Calculations on orthorhombic GaInPSb (Pmm2) (biaxial ε∥ = +1%, (001) plane) with PBE+D3(BJ) yield a computed band gap of 0.0 eV. Calculations on trigonal ordered Ga0.75Al0.25N (P3m1) with hybrid DFT (HSE06) yield a computed band gap of 3.7 eV. Experiment gives Ga0.75Al0.25N (alloy) an optical gap of 4.2 eV (film, nanostructure, 10 K, approximate absorption edge, waveguide layer in GaN quantum dot heterostructure, photoluminescence excitation). With PBE0@PBE, we obtain for SrCaZr2O6 (Imm2) a computed band gap of 6.4 eV. Calculations on hexagonal CSi (P63/mmc) (at a pressure of 8 GPa) with rev-vdW-DF2 yield a computed band gap of 0.0 eV. In the lab, CSi (phase not stated) at ambient pressure shows a band gap of 3.23 eV (one of several polytypes). Calculations on trigonal ordered ZnS0.5Se0.5 (P3m1) (-2.25% strain applied along the [0001] axis) with HSE06@PBE yield a computed band gap of 2.7 eV. With DFT (PBE), we obtain for rhombohedral CoRuSi4 (R-3m) (at a pressure of 12 GPa) a computed band gap of 0.0 eV. With HSEsol, we obtain for hexagonal As2HgK2Zn (P-6m2) a computed band gap of 0.0 eV. Calculations on an ultrathin sheet of ordered Mo0.5W0.5S2 (uniaxial ΔL/L0 = +4.5% along the in-plane direction orthogonal to a shortest lattice vector) with HSEsol yield a computed band gap of 1.9 eV.